[r2SCAN] amorphous indium zinc oxide with an atomic In:Zn ratio of 1:5, Zn atom (bonded to 4 O and 1 H; to 5 O without the defect; 1.92 Å from the defect) at interstitial H (charge -1; as H on metal; nearest metals Zn at 1.7 Å, Zn at 1.9 Å, In at 2.5 Å, Zn at 2.6 Å and Zn at 2.7 Å) (remark: not checked against measurements; a learned potential made the glass; usually not the lowest form at this charge; without the cell's charged background, about 0.2 eV higher per unit of positive charge; with the core hole its sign may differ): Zn 1s XPS binding energy shift (initial-state approximation) referenced to the mean of all Zn sites in the defect-free film = 0.29 eV, Zn 1s binding energy shift in the initial-state approximation, relative to the same atom without the defect = 0.15 eV
[r2SCAN] InGaZnO₄ with an amorphous structure, Zn atom (neighbours O at 1.93, 1.94, 2.04 and 2.08 Å; nearest metal Zn at 2.90 Å; 2.61 Å from the defect) at interstitial H (charge +1; as a hydroxyl; nearest metals Zn at 2.3 Å, Ga at 2.5 Å, Zn at 2.6 Å, Ga at 2.7 Å and Zn at 3.4 Å) (remark: not checked against measurements; a learned potential made the glass; without the cell's charged background, about 0.2 eV higher per unit of positive charge; with the core hole its sign may differ): Zn 1s XPS binding energy shift (initial-state approximation) referenced to the mean of all Zn sites in the defect-free film = 0.27 eV, Zn 1s binding energy shift in the initial-state approximation, relative to the same atom without the defect = 0.56 eV
[r2SCAN] amorphous indium gallium zinc oxide with an atomic ratio of In:Ga:Zn = 1:3:6, Zn atom (bonded to 4 O; 3.54 Å from the defect) at an O vacancy holding one H (charge +1; as H on metal; the missing O was bonded to 1 In, 1 Ga and 1 Zn; nearest metals Ga at 2.0 Å, Zn at 2.3 Å, In at 2.7 Å, Zn at 3.3 Å and Zn at 3.5 Å) (remark: not checked against measurements; a learned potential made the glass; includes a lasting rearrangement of the glass; without the cell's charged background, about 0.2 eV higher per unit of positive charge; with the core hole its sign may differ): Zn 1s XPS binding energy shift (initial-state approximation) referenced to the mean of all Zn sites in the defect-free film = 0.08 eV, Zn 1s binding energy shift in the initial-state approximation, relative to the same atom without the defect = 0.16 eV
[r2SCAN] amorphous In-Ga-Zn oxide (In:Ga:Zn = 2:1:3), Zn atom (bonded to 4 O; 2.45 Å from the defect) at interstitial H (charge +1; as a hydroxyl; nearest metals Zn at 2.3 Å, In at 2.3 Å, Zn at 2.4 Å, Ga at 2.7 Å and Zn at 3.0 Å) (remark: not checked against measurements; a learned potential made the glass; without the cell's charged background, about 0.2 eV higher per unit of positive charge; with the core hole its sign may differ): Zn 1s XPS binding energy shift (initial-state approximation) referenced to the mean of all Zn sites in the defect-free film = 0.14 eV, Zn 1s binding energy shift in the initial-state approximation, relative to the same atom without the defect = 0.36 eV
[r2SCAN] amorphous In-Ga-Zn oxide (In:Ga:Zn = 1:1:2), Zn atom (bonded to 4 O; 2.46 Å from the defect) at an O vacancy holding two H (charge +2; as one H on metal and a hydroxyl; the missing O was bonded to 2 In and 2 Zn; nearest metals In at 2.0 Å, Zn at 2.5 Å, In at 2.8 Å, Zn at 3.1 Å and Zn at 3.5 Å) (remark: not checked against measurements; a learned potential made the glass; without the cell's charged background, about 0.2 eV higher per unit of positive charge; with the core hole its sign may differ): Zn 1s XPS binding energy shift (initial-state approximation) referenced to the mean of all Zn sites in the defect-free film = 0.03 eV, Zn 1s binding energy shift in the initial-state approximation, relative to the same atom without the defect = 0.10 eV
[r2SCAN] amorphous indium gallium zinc oxide with an atomic ratio of In:Ga:Zn = 1:1:4, Zn atom (bonded to 4 O; 3.77 Å from the defect) at an O vacancy (charge +2; the missing O was bonded to 2 In, 1 Ga and 1 Zn; nearest metals In at 1.9 Å, Zn at 2.0 Å, Ga at 2.4 Å, In at 2.6 Å and Zn at 3.2 Å) (remark: not checked against measurements; a learned potential made the glass; without the cell's charged background, about 0.2 eV higher per unit of positive charge; with the core hole its sign may differ): Zn 1s XPS binding energy shift (initial-state approximation) referenced to the mean of all Zn sites in the defect-free film = 0.25 eV, Zn 1s binding energy shift in the initial-state approximation, relative to the same atom without the defect = -0.25 eV
[r2SCAN] amorphous In-Ga-Zn oxide (In:Ga:Zn = 4:2:3), Zn atom (bonded to 5 O; to 4 O without the defect; 2.40 Å from the defect) at interstitial H (charge -1; as a hydroxyl; nearest metals Zn at 2.4 Å, Zn at 2.4 Å, Ga at 2.5 Å, Zn at 2.6 Å and Ga at 2.8 Å) (remark: not checked against measurements; a learned potential made the glass; it may ionize in a larger cell; metals trap two of the electrons, and in HSE06 such forms are almost never as stable as charge +1; without the cell's charged background, about 0.2 eV higher per unit of positive charge; with the core hole its sign may differ): Zn 1s XPS binding energy shift (initial-state approximation) referenced to the mean of all Zn sites in the defect-free film = 0.23 eV, Zn 1s binding energy shift in the initial-state approximation, relative to the same atom without the defect = -0.49 eV
[r2SCAN] amorphous indium gallium zinc oxide with an atomic ratio of In:Ga:Zn = 1:4:1, Zn atom (bonded to 3 O; to 4 O without the defect; 2.54 Å from the defect) at interstitial H (charge -1; as a hydroxyl; nearest metals Ga at 2.4 Å, Zn at 2.5 Å, Zn at 2.5 Å, Ga at 2.8 Å and In at 3.0 Å) (remark: not checked against measurements; a learned potential made the glass; it may ionize in a larger cell; metals trap two of the electrons, and in HSE06 such forms are almost never as stable as charge +1; without the cell's charged background, about 0.2 eV higher per unit of positive charge; with the core hole its sign may differ): Zn 1s XPS binding energy shift (initial-state approximation) referenced to the mean of all Zn sites in the defect-free film = 0.10 eV, Zn 1s binding energy shift in the initial-state approximation, relative to the same atom without the defect = 0.36 eV
[r2SCAN] amorphous indium gallium zinc oxide with an atomic ratio of In:Ga:Zn = 3:1:2, Zn atom (bonded to 4 O; 2.81 Å from the defect) at interstitial H (charge -1; as a hydroxyl; nearest metals Ga at 2.5 Å, In at 2.8 Å, Zn at 2.8 Å, Zn at 3.2 Å and Ga at 3.3 Å) (remark: not checked against measurements; a learned potential made the glass; it may ionize in a larger cell; metals trap two of the electrons, and in HSE06 such forms are almost never as stable as charge +1; without the cell's charged background, about 0.2 eV higher per unit of positive charge; with the core hole its sign may differ): Zn 1s XPS binding energy shift (initial-state approximation) referenced to the mean of all Zn sites in the defect-free film = 0.87 eV, Zn 1s binding energy shift in the initial-state approximation, relative to the same atom without the defect = 0.61 eV
[r2SCAN] amorphous In-Zn oxide (In:Zn = 1:3), Zn atom (bonded to 3 O; to 5 O without the defect; 2.44 Å from the defect) at interstitial H (charge -1; as a hydroxyl; nearest metals Zn at 2.3 Å, Zn at 2.4 Å, Zn at 2.5 Å, Zn at 2.7 Å and Zn at 2.9 Å) (remark: not checked against measurements; a learned potential made the glass; it may ionize in a larger cell; metals trap two of the electrons, and in HSE06 such forms are almost never as stable as charge +1; includes a lasting rearrangement of the glass; without the cell's charged background, about 0.2 eV higher per unit of positive charge; with the core hole its sign may differ): Zn 1s XPS binding energy shift (initial-state approximation) referenced to the mean of all Zn sites in the defect-free film = 0.43 eV, Zn 1s binding energy shift in the initial-state approximation, relative to the same atom without the defect = 0.81 eV
[r2SCAN] amorphous indium gallium zinc oxide with an atomic ratio of In:Ga:Zn = 2:2:1, Zn atom (bonded to 4 O; 3.35 Å from the defect) at interstitial H (charge +1; as a hydroxyl; nearest metals Zn at 2.5 Å, Zn at 2.6 Å, Ga at 2.7 Å, In at 2.7 Å and In at 2.9 Å) (remark: not checked against measurements; a learned potential made the glass; without the cell's charged background, about 0.2 eV higher per unit of positive charge; with the core hole its sign may differ): Zn 1s XPS binding energy shift (initial-state approximation) referenced to the mean of all Zn sites in the defect-free film = 0.16 eV, Zn 1s binding energy shift in the initial-state approximation, relative to the same atom without the defect = 0.03 eV
[r2SCAN] amorphous indium gallium zinc oxide with an atomic ratio of In:Ga:Zn = 2:1:1, Zn atom (bonded to 4 O; 2.62 Å from the defect) at interstitial H (charge -1; as H on metal; nearest metals Ga at 1.8 Å, In at 2.1 Å, Zn at 2.6 Å, Zn at 2.7 Å and In at 3.0 Å) (remark: not checked against measurements; a learned potential made the glass; usually not the lowest form at this charge; without the cell's charged background, about 0.2 eV higher per unit of positive charge; with the core hole its sign may differ): Zn 1s XPS binding energy shift (initial-state approximation) referenced to the mean of all Zn sites in the defect-free film = -0.37 eV, Zn 1s binding energy shift in the initial-state approximation, relative to the same atom without the defect = 0.09 eV
[r2SCAN] amorphous indium gallium zinc oxide with an atomic ratio of In:Ga:Zn = 5:1:6, Zn atom (bonded to 4 O; 3.05 Å from the defect) at interstitial H (charge +1; as a hydroxyl; nearest metals Zn at 2.5 Å, In at 2.5 Å, Ga at 2.6 Å, Zn at 2.7 Å and Zn at 3.0 Å) (remark: not checked against measurements; a learned potential made the glass; includes a lasting rearrangement of the glass; without the cell's charged background, about 0.2 eV higher per unit of positive charge; with the core hole its sign may differ): Zn 1s XPS binding energy shift (initial-state approximation) referenced to the mean of all Zn sites in the defect-free film = 0.00 eV, Zn 1s binding energy shift in the initial-state approximation, relative to the same atom without the defect = 0.09 eV
[r2SCAN] amorphous gallium zinc oxide with an atomic Ga:Zn ratio of 2:1, Zn atom (bonded to 4 O; 2.83 Å from the defect) at interstitial H (charge +1; as a hydroxyl; nearest metals Zn at 2.3 Å, Ga at 2.4 Å, Zn at 2.6 Å, Zn at 2.8 Å and Ga at 3.1 Å) (remark: not checked against measurements; a learned potential made the glass; without the cell's charged background, about 0.2 eV higher per unit of positive charge; with the core hole its sign may differ): Zn 1s XPS binding energy shift (initial-state approximation) referenced to the mean of all Zn sites in the defect-free film = -0.10 eV, Zn 1s binding energy shift in the initial-state approximation, relative to the same atom without the defect = 0.30 eV
[r2SCAN] amorphous indium gallium zinc oxide with an atomic ratio of In:Ga:Zn = 1:3:2, Zn atom (with a share of the trapped electrons; neighbours O at 1.98, 1.99 and 2.02 Å; nearest metal Ga at 2.36 Å; 4.23 Å from the defect) at an O vacancy holding one H (charge -1; as H on metal; the missing O was bonded to 2 In, 1 Ga and 1 Zn; nearest metals Ga at 1.8 Å, In at 1.9 Å, Zn at 2.6 Å, In at 3.0 Å and Ga at 3.6 Å) (remark: not checked against measurements; a learned potential made the glass; it may ionize in a larger cell; metals trap two of the electrons, and in HSE06 such forms are almost never as stable as charge +1; without the cell's charged background, about 0.2 eV higher per unit of positive charge; with the core hole its sign may differ): Zn 1s XPS binding energy shift (initial-state approximation) referenced to the mean of all Zn sites in the defect-free film = -0.07 eV, Zn 1s binding energy shift in the initial-state approximation, relative to the same atom without the defect = -0.10 eV
[r2SCAN] amorphous indium gallium zinc oxide with an atomic ratio of In:Ga:Zn = 5:1:3, Zn atom (bonded to 5 O; 3.95 Å from the defect) at an O vacancy holding one H (charge -1; as H on metal; the missing O was bonded to 1 Ga and 2 Zn; nearest metals Zn at 2.0 Å, Zn at 2.0 Å, Ga at 2.1 Å, In at 2.6 Å and Ga at 3.3 Å) (remark: not checked against measurements; a learned potential made the glass; metals trap two of the electrons, and in HSE06 such forms are almost never as stable as charge +1; without the cell's charged background, about 0.2 eV higher per unit of positive charge; with the core hole its sign may differ): Zn 1s XPS binding energy shift (initial-state approximation) referenced to the mean of all Zn sites in the defect-free film = -0.07 eV, Zn 1s binding energy shift in the initial-state approximation, relative to the same atom without the defect = -0.03 eV
[r2SCAN] amorphous indium gallium zinc oxide with an atomic ratio of In:Ga:Zn = 2:1:2, Zn atom (bonded to 4 O; 3.95 Å from the defect) at interstitial H (charge +1; as a hydroxyl; nearest metals Zn at 2.5 Å, Zn at 2.6 Å, In at 2.8 Å, Zn at 2.9 Å and Zn at 3.0 Å) (remark: not checked against measurements; a learned potential made the glass; without the cell's charged background, about 0.2 eV higher per unit of positive charge; with the core hole its sign may differ): Zn 1s XPS binding energy shift (initial-state approximation) referenced to the mean of all Zn sites in the defect-free film = -0.04 eV, Zn 1s binding energy shift in the initial-state approximation, relative to the same atom without the defect = 0.13 eV
[r2SCAN] amorphous gallium zinc oxide with an atomic Ga:Zn ratio of 1:2, Zn atom (bonded to 5 O; 3.98 Å from the defect) at an O vacancy holding one H (charge +1; as H on metal; the missing O was bonded to 4 Zn; nearest metals Zn at 1.8 Å, Zn at 2.0 Å, Zn at 2.5 Å, Zn at 3.0 Å and Ga at 3.0 Å) (remark: not checked against measurements; a learned potential made the glass; without the cell's charged background, about 0.2 eV higher per unit of positive charge; with the core hole its sign may differ): Zn 1s XPS binding energy shift (initial-state approximation) referenced to the mean of all Zn sites in the defect-free film = 0.38 eV, Zn 1s binding energy shift in the initial-state approximation, relative to the same atom without the defect = -0.04 eV
[r2SCAN] amorphous indium zinc oxide with an atomic In:Zn ratio of 1:1, Zn atom (bonded to 5 O; to 4 O without the defect; 2.14 Å from the defect) at interstitial H (charge -1; as a hydroxyl; nearest metals Zn at 2.2 Å, Zn at 2.4 Å, In at 2.6 Å, In at 2.6 Å and In at 2.7 Å) (remark: not checked against measurements; a learned potential made the glass; metals trap two of the electrons, and in HSE06 such forms are almost never as stable as charge +1; includes a lasting rearrangement of the glass; without the cell's charged background, about 0.2 eV higher per unit of positive charge; with the core hole its sign may differ): Zn 1s XPS binding energy shift (initial-state approximation) referenced to the mean of all Zn sites in the defect-free film = -0.25 eV, Zn 1s binding energy shift in the initial-state approximation, relative to the same atom without the defect = -0.23 eV
[r2SCAN] amorphous In-Zn oxide (In:Zn = 2:1), Zn atom (bonded to 4 O; 2.93 Å from the defect) at interstitial H (charge -1; as H on metal; nearest metals In at 1.8 Å, In at 1.9 Å, Zn at 2.9 Å, In at 3.0 Å and Zn at 3.4 Å) (remark: not checked against measurements; a learned potential made the glass; usually not the lowest form at this charge; without the cell's charged background, about 0.2 eV higher per unit of positive charge; with the core hole its sign may differ): Zn 1s XPS binding energy shift (initial-state approximation) referenced to the mean of all Zn sites in the defect-free film = 0.32 eV, Zn 1s binding energy shift in the initial-state approximation, relative to the same atom without the defect = -0.01 eV
[r2SCAN] amorphous gallium zinc oxide with an atomic Ga:Zn ratio of 1:5, Zn atom (bonded to 4 O; 3.53 Å from the defect) at interstitial H (charge -1; as a hydroxyl; nearest metals Zn at 2.3 Å, Zn at 2.4 Å, Ga at 2.5 Å, Zn at 2.5 Å and Zn at 2.6 Å) (remark: not checked against measurements; a learned potential made the glass; it may ionize in a larger cell; metals trap two of the electrons, and in HSE06 such forms are almost never as stable as charge +1; includes a lasting rearrangement of the glass; without the cell's charged background, about 0.2 eV higher per unit of positive charge; with the core hole its sign may differ): Zn 1s XPS binding energy shift (initial-state approximation) referenced to the mean of all Zn sites in the defect-free film = 0.01 eV, Zn 1s binding energy shift in the initial-state approximation, relative to the same atom without the defect = 0.02 eV